Calculated properties

* hexagonal close-packed Pd, (0001) face, 4.6 Å slab: PBEsol mean distance to the nearest neighbour 2.725 Å, distance between the film's outermost nuclei 2.270 Å, shortest distance between two atoms 2.725 Å